Computed values

Compound & Symmetry & Case & Functional & Remark & Substitutional energy [eV] \\
\hline
trigonal TiSn$_2$S$_6$ & P-3m1 & Zr at the Sn position, 1 in 8 & r2SCAN & doubtful: it includes the strain energy of another functional's geometry & -3.20 \\
hexagonal InGa$_2$N$_3$ & P6$_3$mc & Ti at the In position, 1 in 6 & MACE-MPA-0 (machine-learned potential) & - & -3.22 \\
MgSiN2 & P3m1 & C substituting for N (3-fold site), 1 in 18 & PBEsol & - & 2.63 \\
trigonal Ga$_3$AlAs$_3$Sb & P3m1 & Sn at the Ga position (site 3 of 3), 1 in 12 & PW91 & doubtful: it includes the strain energy of another functional's geometry & 0.98 \\
trigonal In$_3$GaTe$_2$Se$_2$ & P3m1 & Bi at the Te position (site 1 of 2), 1 in 8 & rev-vdW-DF2 & - & 1.21 \\
orthorhombic Sc$_2$InAlN$_4$ & Pmm2 & Ga at the Al position, 1 in 4 & r2SCAN & - & 2.00 \\
tetragonal SnSiTe & P4/nmm & P at the Te position, 1 in 8 & PET-OMat-S (machine-learned potential) & doubtful: it includes the strain energy of another functional's geometry & 0.77 \\
rhombohedral HfSSe & R3m & Br at the Se position (site 2 of 2), 1 in 8 & MACE-MPA-0 (machine-learned potential) & - & -0.50 \\
Zr2N & P42/mnm & O substituting for N, 1 in 8 & r2SCAN & - & -1.72 \\
AuBe5-type ZrNi$_5$ & F-43m & Nb at the Zr position, 1 in 4 & PET-OMat-S (machine-learned potential) & - & 0.85 \\
NbSiAs & P4/nmm & Al substituting for As, 1 in 8 & PBEsol & - & 0.86 \\
hexagonal NbZrN$_2$ & P-6m2 & C at the N position, 1 in 18 & PBEsol & - & 1.65 \\
WSiC2 & R3m & Al substituting for Si, 1 in 7 & MACE-MPA-0 (machine-learned potential) & - & 0.37 \\
HfZrN2 & P-6m2 & Ti substituting for Zr, 1 in 9 & vdW-DF-C09 & doubtful: it includes the strain energy of another functional's geometry & 0.46 \\
orthorhombic TiSiO$_4$ & Cmmm & N at the O position (next to 1 Si and 2 Ti), 1 in 16 & PBEsol & - & 4.85 \\
orthorhombic TaRe & Cmmm & Nb at the Ta position, 1 in 16 & LDA & - & 0.08 \\
L21 LuAu$_2$In & - & Pd at the Au position, 1 in 16 & r2SCAN & - & -0.35 \\
tetragonal ScBS$_3$ & I-4m2 & Ge at the B position, 1 in 5 & PBEsol & - & -1.12 \\
orthorhombic CoNiSi$_4$ & Pmmn & Zn at the Co position, 1 in 4 & PBEsol & - & 3.65 \\
trigonal GaAl$_2$ & P-3m1 & Ge at the Ga position, 1 in 9 & rSCAN & doubtful: it includes the strain energy of another functional's geometry & 0.34 \\
rhombohedral GeTe & - & Ga at the Ge position, 1 in 16 & SCAN & doubtful: it includes the strain energy of another functional's geometry & -0.05 \\
rock-salt HfC & Fm-3m & N at the C position, 1 in 16 & PET-MAD-S 1.6 (machine-learned potential) & - & -2.30 \\
tetragonal Ti$_2$CN & P4/mmm & Zr at the Ti position (next to 4 C and 2 N), 1 in 16 & MACE-MPA-0 (machine-learned potential) & - & 0.71 \\
trigonal TaSi$_4$C$_5$ & P3m1 & B at the C position (site 3 of 5), 1 in 20 & r2SCAN & - & 1.30 \\
orthorhombic ordered Cd$_{0.2}$Hg$_{0.8}$Te & F222 & Cu at the Hg position (site 1 of 2), 1 in 12 & PBEsol & - & 0.51 \\
YB2C2 & P4/mbm & Sr substituting for Y, 1 in 8 & PBE & - & 1.04 \\
monoclinic ordered Al$_{0.5}$In$_{0.5}$N & Cm & C at the N position (site 3 of 4), 1 in 16 & r²SCAN+D3(BJ) & doubtful: it includes the strain energy of another functional's geometry & 3.86 \\
hexagonal SnC & P6$_3$mc & N at the C position (site 2 of 3), 1 in 24 & MACE-MPA-0 (machine-learned potential) & - & -1.05 \\
TaNbN & P31m & Cl substituting for N (site 2 of 2), 1 in 9 & r2SCAN & doubtful & 5.96 \\
cubic InN & F-43m & S at the N position, 1 in 16 & PET-MAD-S 1.6 (machine-learned potential) & - & -1.21 \\
Cu2Sb & P4/nmm & Co substituting for Cu (12-fold site), under -1.5% of biaxial strain in the (001) plane, 1 in 16 & PBE & - & 0.04 \\
hexagonal Hf$_5$Zr & P-6m2 & W at the Hf position (site 2 of 3), 1 in 20 & r2SCAN & doubtful: it includes the strain energy of another functional's geometry & 1.49 \\